Formula; Case; Functional; Remark; Result
the third transition state in the aqueous cleavage of the Si-O bond of Si(OH)2-O in the ring Si(OH)2O(SiH2O)2 (a cluster model of strained SiO2) by H3PO4 with H3O⁺; "3 further explicit waters, etchant at 1 mol/L, its parts already together, associative path; at this point: Si-O breaks and 2 H transfers"; B3LYP-D4/C-PCM; -; "internuclear distance of the scissile Si–O bond to the leaving group 1.897 Å; absolute value of the imaginary frequency 588 cm-1"
the first intermediate in the aqueous cleavage of the Si-O bond of Si(C(CH3)3)(OH)2-OSiH3 (a cluster model of a low-k film or a silane's monolayer) by HF; "3 further explicit waters, etchant at 1 mol/L, associative path; at this point: adduct"; B3LYP-D4/C-PCM; -; "internuclear distance of the scissile Si–O bond to the leaving group 1.814 Å; interatomic distance between Si and F in the new bond 1.767 Å; angle θ between the newly formed bond and the bond to the leaving group (LG) 169 °"
first transition state in the aqueous cleavage of the Si-O bond of Si(CH2Cl)(CH3)2-OSiH3 (a cluster model of a silylated oxide or low-k film) by F⁻; "3 further explicit waters, etchant at 1 mol/L, associative path; at this point: Si-F forms"; B3LYP-D4/C-PCM; -; "internuclear distance of the scissile Si–O bond to the leaving group 1.720 Å; absolute value of the imaginary frequency 87 cm-1; length of the partially formed Si-F bond 2.460 Å; angle θ between the incipient bond and the bond to the leaving group (LG) 170 °"
the second transition state in the aqueous cleavage of the Si-O bond of Si(NH2)(OH)2-OSiH3 (a cluster model of silicon oxynitride) by H3PO4 with H3O⁺; "3 further explicit waters, etchant at 1 mol/L, its parts already together, associative path; at this point: Si-O forms"; B3LYP-D4/C-PCM; -; "internuclear distance of the scissile Si–O bond to the leaving group 1.663 Å; absolute value of the imaginary frequency 92 cm-1; length of the partially formed Si-O bond 2.385 Å; angle θ between the incipient bond and the bond to the leaving group (LG) 169 °"
second intermediate in the aqueous cleavage of the Si-O bond of Si(CH3)(OH)2-OSiH3 (a cluster model of a low-k organosilicate) by HF; "2 further explicit waters, etchant at 1 mol/L, associative path; at this point: adduct"; B3LYP-D4/C-PCM; -; "internuclear distance of the scissile Si–O bond to the leaving group 2.031 Å; interatomic distance between Si and F in the new bond 1.700 Å; angle θ between the newly formed bond and the bond to the leaving group (LG) 174 °"
third transition state in the aqueous cleavage of the Si-O bond of Si(OH)2-O in the ring Si(OH)2O(SiH2O)4 (a cluster model of SiO2) by HF with HCl; "3 further explicit waters, etchant at 1 mol/L, its parts already together, associative path; at this point: Si-O breaks"; B3LYP-D4/C-PCM; -; "internuclear distance of the scissile Si–O bond to the leaving group 2.277 Å; absolute value of the imaginary frequency 152 cm-1"
the second transition state in the aqueous cleavage of the Si-O bond of Si(OSiH3)(OH)2-OSiH3 (a cluster model of SiO2) by OH⁻; "2 further explicit waters, etchant at 1 mol/L, associative path; at this point: Si-O breaks"; B3LYP-D4/C-PCM; -; "internuclear distance of the scissile Si–O bond to the leaving group 2.290 Å; absolute value of the imaginary frequency 188 cm-1"
second transition state in the aqueous cleavage of the Si-O bond of Si(OH)3-OAl(OH)2(H2O) (a cluster model of a silicate of Al) by H3PO4; "3 further explicit waters, etchant at 1 mol/L, associative path; at this point: Si-O breaks"; B3LYP-D4/C-PCM; -; "internuclear distance of the scissile Si–O bond to the leaving group 2.288 Å; absolute value of the imaginary frequency 155 cm-1"
the third transition state in the aqueous cleavage of the Si-O bond of Si(CF3)(OH)2-OSiH3 (a cluster model of a low-k film or a silane's monolayer) by water (helped by H3PO4); "3 further explicit waters, etchant at 1 mol/L, associative path; at this point: H transfer"; B3LYP-D4/C-PCM; -; "internuclear distance of the scissile Si–O bond to the leaving group 1.849 Å; absolute value of the imaginary frequency 558 cm-1"
first intermediate in the aqueous cleavage of the Si-N bond of Si(NH2)2-NH in the ring Si(NH2)2NH(SiH2NH) (a cluster model of silicon nitride) by water (helped by H3PO4); "3 further explicit waters, etchant at 1 mol/L, associative path; at this point: adduct"; B3LYP-D4/C-PCM; -; interatomic distance between Si and O in the new bond 1.922 Å
first intermediate in the aqueous cleavage of the Si-O bond of SiF3-OTi(OH)3 (a cluster model of a silicate of Ti) by HF with H3O⁺; "3 further explicit waters, etchant at 1 mol/L, its parts already together, associative path; at this point: adduct"; B3LYP-D4/C-PCM; -; internuclear distance of the scissile Si–O bond to the leaving group 1.661 Å
first intermediate along the pathway for aqueous Si–O cleavage by H3PO4 in SiO2 modeled as the Si(OH)3-OSi(OH)3 cluster; "2 further explicit waters, etchant at 1 mol/L, associative path; at this point: adduct"; B3LYP-D4/C-PCM; -; internuclear distance of the scissile Si–O bond to the leaving group 1.665 Å
transition state of the gas-phase silylation Ir(hfac)(CO)2 + Si2H6 → Ir(SiH3)(CO)2 + SiH3OC(CF3)(CHC(CF3)(O)); "singlet path, step 1 of 2; hfac: hexafluoroacetylacetonate"; ωB97X-D3(BJ); -; "Si–O separation for the bond created by the reaction 2.89 Å; Mayer bond order of the Si–O bond formed in the reaction 0.00"
the second transition state in the aqueous cleavage of the Si-O bond of Si(OH)2F-OSi(OH)3 (a cluster model of SiO2) by HF2⁻; "4 further explicit waters, etchant at 1 mol/L, associative path; at this point: Si-O breaks and H transfer"; B3LYP-D4/C-PCM; the vibrations don't confirm a saddle; "internuclear distance of the scissile Si–O bond to the leaving group 2.701 Å; absolute value of the imaginary frequency 28 cm-1"
second transition state in the aqueous cleavage of the Si-O bond of SiF3-OAl(OH)2(H2O) (a cluster model of a silicate of Al) by H3PO4; "3 further explicit waters, etchant at 1 mol/L, associative path; at this point: 2 H transfers"; B3LYP-D4/C-PCM; -; "internuclear distance of the scissile Si–O bond to the leaving group 1.663 Å; absolute value of the imaginary frequency 692 cm-1"
the second transition state in the aqueous cleavage of the Si-O bond of SiF-O at a bridgehead of the cage Si(OSiH2O)3SiH (a cluster model of SiO2) by HF2⁻; "3 further explicit waters, etchant at 1 mol/L, associative path; at this point: Si-O breaks and H transfer"; B3LYP-D4/C-PCM; -; "internuclear distance of the scissile Si–O bond to the leaving group 2.224 Å; absolute value of the imaginary frequency 141 cm-1"
second transition state in the aqueous cleavage of the Si-O bond of Si(C6H5)(OH)2-OSiH3 (a cluster model of a low-k film or a silane's monolayer) by OH⁻; "3 further explicit waters, etchant at 1 mol/L, associative path; at this point: Si-O breaks"; B3LYP-D4/C-PCM; -; "internuclear distance of the scissile Si–O bond to the leaving group 2.292 Å; absolute value of the imaginary frequency 176 cm-1"
first transition state in the aqueous cleavage of the Si-O bond of SiF-O at a corner of the cube Si8O12, whose other corners bear H (a cluster model of SiO2) by HF2⁻; "3 further explicit waters, etchant at 1 mol/L, associative path; at this point: Si-F forms"; B3LYP-D4/C-PCM; -; "internuclear distance of the scissile Si–O bond to the leaving group 1.625 Å; absolute value of the imaginary frequency 144 cm-1; length of the partially formed Si-F bond 2.133 Å; angle θ between the incipient bond and the bond to the leaving group (LG) 82 °"
second transition state (TS2) on the pathway in which OH⁻ attacks SiF3-OSi(OH)3 (a cluster representing SiO2) in water and breaks its Si–O bond; "4 further explicit waters, etchant at 1 mol/L, associative path; at this point: 2 H transfers"; B3LYP-D4/C-PCM; -; "internuclear distance of the scissile Si–O bond to the leaving group 1.632 Å; absolute value of the imaginary frequency 934 cm-1"
Si(OSiH3)(OH)F-OSiH3 cluster (model of SiO2) at the intermediate of its aqueous Si-O bond cleavage by water with help from NH3; "3 further explicit waters, etchant at 1 mol/L, associative path; at this point: adduct"; B3LYP-D4/C-PCM; -; internuclear distance of the scissile Si–O bond to the leaving group 1.775 Å
the fourth intermediate in the aqueous cleavage of the Si-O bond of Si(NH2)2(OH)-OSiH3 (a cluster model of silicon oxynitride) by H3PO4 with H3O⁺; "3 further explicit waters, etchant at 1 mol/L, its parts already together, associative path; at this point: adduct"; B3LYP-D4/C-PCM; -; internuclear distance of the scissile Si–O bond to the leaving group 1.630 Å
first saddle point along the reaction coordinate for Si–O cleavage by HF2⁻ in water (SiO2 modeled as a Si(OH)2F-OSi(OH)3 cluster); "6 further explicit waters, etchant at 1 mol/L, associative path; at this point: Si-F forms and H transfer"; B3LYP-D4/C-PCM; -; "internuclear distance of the scissile Si–O bond to the leaving group 1.636 Å; absolute value of the imaginary frequency 191 cm-1; length of the partially formed Si-F bond 2.223 Å; angle θ between the incipient bond and the bond to the leaving group (LG) 83 °"
the second intermediate in the aqueous cleavage of the Si-O bond of Si(CH3)2F-OSiH3 (a cluster model of a low-k organosilicate) by water; "3 further explicit waters, in pure water, associative path; at this point: adduct"; B3LYP-D4/C-PCM; -; internuclear distance of the scissile Si–O bond to the leaving group 1.905 Å
first transition state in aqueous cleavage of the Si-O bond of Si(CH3)2(OH)-OSiH3 (cluster model of a low-k organosilicate) by H2PO4⁻; "3 further explicit waters, etchant at 1 mol/L, associative path; at this point: Si-O forms and H transfer"; B3LYP-D4/C-PCM; -; "internuclear distance of the scissile Si–O bond to the leaving group 1.802 Å; absolute value of the imaginary frequency 211 cm-1; length of the partially formed Si-O bond 1.892 Å; angle θ between the incipient bond and the bond to the leaving group (LG) 168 °"